Ta3W2Pt5 [P4/mmm], -2.25% biaxial strain in the (001) plane
functional: DFT-PBEsol
strain normal to the (001) plane: 2.079 %

NaGdO2 [I4_1/amd], (001) plane strained biaxially by +2%
functional: DFT-PBE
strain normal to the (001) plane: -2.434 %

CsInCl4 [P4_2/nmc], (001) plane strained biaxially by -2.25%
functional: DFT-PBEsol
strain normal to the (001) plane: 0.951 %

GaAlP2 [P-4m2], (001) plane strained biaxially by -1%
functional: DFT-PBE
strain normal to the (001) plane: 0.902 %

tetragonal perovskite PbVO3, (001) plane strained biaxially by +2.25%
functional: DFT-r2SCAN
strain normal to the (001) plane: -4.937 %

In2MnSnTe4 [I-42m], -1.6% biaxial strain in the (001) plane
functional: DFT-PBEsol
strain normal to the (001) plane: 1.344 %

HfTiO4 [I-4m2], (001) plane strained biaxially by +0.75%
functional: DFT-PBE
strain normal to the (001) plane: -0.956 %

anti-K2NiF4-type Ca4Sb2O, (001) plane strained biaxially by -1%
functional: DFT-PBEsol
strain normal to the (001) plane: 0.607 %

ThCu2Sn2 [P4/nmm], -1% biaxial strain in the (001) plane
functional: DFT-r2SCAN
strain normal to the (001) plane: 1.163 %

In2GaP3 [I-4m2], (001) plane strained biaxially by -3%
functional: DFT-PBEsol
strain normal to the (001) plane: 3.037 %

Hf4N3 [I4/mmm], (001) plane strained biaxially by +0.5%
functional: DFT-r2SCAN
strain normal to the (001) plane: -0.342 %

rutile SnO2, (001) plane strained biaxially by -3%
functional: DFT-PBE
strain normal to the (001) plane: 2.288 %

CdHgSe2 [P-4m2], (001) plane strained biaxially by +1%
functional: DFT-PBE
strain normal to the (001) plane: -1.476 %

MgLa2Ni2 [P4/mbm], (001) plane strained biaxially by +1%
functional: DFT-PBEsol
strain normal to the (001) plane: -1.160 %

chalcopyrite InGaP2 [I-42d], (001) plane strained biaxially by +1.5%
functional: DFT-PBEsol
strain normal to the (001) plane: -1.567 %

In2PAs [P-4m2], +2.25% biaxial strain in the (001) plane
functional: DFT-PBEsol
strain normal to the (001) plane: -2.537 %

NaBiS2 [I4_1/amd], (001) plane strained biaxially by +2%
functional: DFT-PBEsol
strain normal to the (001) plane: -0.781 %

K2HgTiTe4 [I-42m], (001) plane strained biaxially by -4.5%
functional: DFT-PBE
strain normal to the (001) plane: 2.598 %

MoGeSi [I4mm], +2.4% biaxial strain in the (001) plane
functional: DFT-PBEsol
strain normal to the (001) plane: -0.902 %

CsY2CAs [P4mm], +0.5% biaxial strain in the (001) plane
functional: DFT-PBE
strain normal to the (001) plane: -0.302 %

MnFeNi6 [P4/mmm], (001) plane strained biaxially by -3.6%
functional: DFT-PBEsol
strain normal to the (001) plane: 3.864 %

Al5As2Sb3 [I-4m2], (001) plane strained biaxially by +1%
functional: DFT-PBEsol
strain normal to the (001) plane: -1.036 %

Hf2TiCN2 [I4mm], (001) plane strained biaxially by +0.5%
functional: DFT-PBEsol
strain normal to the (001) plane: -0.196 %

SrVBi2 [I4/mmm], (001) plane strained biaxially by -1%
functional: DFT-PBEsol
strain normal to the (001) plane: 1.133 %

SiO2 [I4/mmm], (001) plane strained biaxially by +1.5%
functional: DFT-r2SCAN
strain normal to the (001) plane: -1.342 %

HfZrN2 [P4/nmm], (001) plane strained biaxially by +1%
functional: DFT-PBE
strain normal to the (001) plane: -0.438 %

CuVOTe [P4/nmm], (001) plane strained biaxially by +1%
functional: DFT-PBEsol
strain normal to the (001) plane: -0.686 %

SrPbTi2O6 [P4/mmm], (001) plane strained biaxially by -2.4%
functional: DFT-PBE
strain normal to the (001) plane: 1.933 %

Ni6TlAlN2 [P4/mmm], (001) plane strained biaxially by +2.25%
functional: DFT-PBEsol
strain normal to the (001) plane: -2.089 %

Y2VPO8 [I-4m2], (001) plane strained biaxially by -2%
functional: DFT-r2SCAN
strain normal to the (001) plane: 1.166 %

LaCuOSe [P4/nmm], (001) plane strained biaxially by +1%
functional: DFT-PBE
strain normal to the (001) plane: -1.141 %

LaAlSi [I41md], -1% biaxial strain in the (001) plane
functional: DFT-PBE
strain normal to the (001) plane: 0.642 %